2H-MoSe2 (P63/mmc) with I on 1% of the Se sites (3.2×10²⁰ cm⁻³), bulk layered crystal, periodic array of neutral dopants, at the undoped r2SCAN+rVV10 lattice, no spin-orbit coupling by TASK on r²SCAN+rVV10 geometries (remark: not checked against measurements; its carriers are neither clearly free nor bound) => total magnetization per dopant atom 0.93 Bohr magnetons, I local moment 0.03 Bohr magnetons, magnetic moment on the ligands of I 0.82 Bohr magnetons
InGaZnO4 (R3m) with Ta on 11.1% of the Zn sites (1.4×10²¹ cm⁻³), crystal with Ga and Zn in separate layers, periodic array of neutral dopants, at the undoped r2SCAN lattice, site symmetry m by r²SCAN (remark: not checked against measurements; another form is close in energy, and other methods may prefer it) => total magnetization per dopant atom 1.05 Bohr magnetons, ⟨Δa/a⟩ expected on full cell relaxation 0.681 %, c-axis strain εc for an unconstrained cell 1.019 %, lattice strain ε⊥c for an unconstrained cell 0.512 %, linear lattice dilation per unit dopant density 5.00 Å^3, calculated Eg(strained) − Eg(unstrained) for the dopant-induced lattice strain alone -0.087 eV
InAlP₂:Ge (P-4m2, [Ge] = 6.8×10²⁰ cm⁻³, 6.25% of In sites), ordered alloy, neutral dopants in a periodic supercell, undoped r2SCAN lattice parameters, without SOC by TASK on r²SCAN geometries (remark: not checked against measurements) => total magnetization per dopant atom 0.98 Bohr magnetons, Ge local moment 0.20 Bohr magnetons, magnetic moment on the ligands of Ge 0.29 Bohr magnetons
Ta-doped β-Ga₂O₃ (C2/m, 4.17% of Ga sites substituted, 1.6×10²¹ cm⁻³), neutral impurity under periodic boundary conditions, site surrounded by 6 O, site-symmetry group m (Cs), cell held at the undoped r2SCAN lattice, without spin-orbit coupling by HSE06 on r²SCAN geometries (remark: not checked against measurements; unreliable, as the coarse k-mesh may polarize the carriers falsely) => total magnetization per dopant atom 1 Bohr magnetons, Ta local moment 0.74 Bohr magnetons, magnetic moment on the ligands of Ta -0.01 Bohr magnetons
InAlP₂ in the P-4m2 structure with 12.5% C occupancy of the In sublattice (1.4×10²¹ cm⁻³), ordered alloy host, neutral dopants in a periodic supercell, lattice fixed at undoped r2SCAN values, Cs site, without spin-orbit coupling by TASK on r²SCAN geometries (remark: not checked against measurements; another form is close in energy, and other methods may prefer it) => total magnetization per dopant atom 1 Bohr magnetons, C local moment 0.39 Bohr magnetons, magnetic moment on the ligands of C 0.02 Bohr magnetons
cadmium-doped SiGe (F-43m) with a dopant concentration of 7.3×10²⁰ atoms/cm³ (3.12% of the silicon replaced), ordered alloy, neutral dopants in a periodic supercell, undoped r2SCAN lattice parameters, without SOC by TASK on r²SCAN geometries (remark: not checked against measurements; its carriers are neither clearly free nor bound) => total magnetization per dopant atom 0.20 Bohr magnetons, Cd local moment 0.02 Bohr magnetons, magnetic moment on the ligands of Cd 0.05 Bohr magnetons
MgZnO₂ (Pmc2₁) with 12.5% Nb substitution for Mg (2.6×10²¹ cm⁻³), ordered alloy, neutral dopants in a periodic supercell, undoped r2SCAN lattice parameters, without SOC by r²SCAN (remark: not checked against measurements) => total magnetization per dopant atom 2.05 Bohr magnetons, Nb local moment 1.48 Bohr magnetons, magnetic moment on the ligands of Nb 0.11 Bohr magnetons